According to r²SCAN, Sc<sub>2</sub>Ti<sub>2</sub>O<sub>7</sub> (C2/m) has an E<sub>f</sub> of -3.58 eV per atom.
According to HSE06, CdInAsS (R3m) has a HSE06 lattice thermal conductivity in the a direction at 300 K from the phonon BTE of 14.61 W m-1 K-1, a κ<sub>ph</sub>,b (300 K, HSE06 BTE) of 14.61 W m-1 K-1, a lattice part of the thermal conductivity parallel to c at 300 K (Boltzmann transport theory, HSE06 hybrid DFT) of 14.92 W m-1 K-1, a phonon MFP at 50% of cumulative κ<sub>L</sub> at 300 K from the HSE06 Boltzmann transport equation of 241.7 nm, an average lattice thermal conductivity without isotope scattering at 300 K from the Boltzmann transport equation using HSE06 of 14.96 W m-1 K-1 and a τ<sub>4ph</sub>⁻¹/τ<sub>tot</sub>⁻¹ for heat-carrying phonons at T = 300 K (HSE06, Boltzmann equation) of 20.8 %.